First-principles data

cubic YB6 [Pm-3m, no. 221], (110) biaxial strain, ε = -2%
functional: PET-OMat-S (machine-learned potential)
E_strain: 6.852 meV atom⁻¹
mean biaxial stress (tension positive): -5.768 GPa

monoclinic ZnTa2O6 [C2, no. 5], (001) biaxial strain, ε = -1.2%
functional: r2SCAN meta-GGA
E_strain: 3.116 meV atom⁻¹
mean biaxial stress (tension positive): -3.071 GPa

Ba3SSe2 [P-3m1], +2% biaxial strain in the (11-20) plane
functional: r2SCAN meta-GGA
E_strain: 6.270 meV atom⁻¹
mean biaxial stress (tension positive): 1.462 GPa

orthorhombic RbAuSe [Cmcm, no. 63], (001) biaxial strain, ε = +1%
functional: PET-OMAD-S+D3(BJ) (machine-learned potential)
E_strain: 0.779 meV atom⁻¹
mean biaxial stress (tension positive): 0.438 GPa

dolomite CaMgC2O6 [R-3], -0.8% uniaxial strain along [11-20]
functional: rev-vdW-DF2
E_strain: 0.313 meV atom⁻¹
applied uniaxial stress (σ > 0 for tension): -1.291 GPa

hexagonal Al4SiC4, under uniaxial strain of -2% in the [0001] direction
functional: r2SCAN meta-GGA
E_strain: 5.804 meV atom⁻¹
applied uniaxial stress (σ > 0 for tension): -8.364 GPa

tetragonal MgIn2SiN4 [I-42m, no. 121], (001) biaxial strain, ε = +2.4%
functional: MACE-MPA-0+D3(BJ) (machine-learned potential)
E_strain: 6.899 meV atom⁻¹
mean biaxial stress (tension positive): 3.404 GPa

cubic Ni2GeS4 [Fd-3m, no. 227], (001) biaxial strain, ε = -3%
functional: GGA-PBEsol
remark: doubtful
E_strain: 4.615 meV atom⁻¹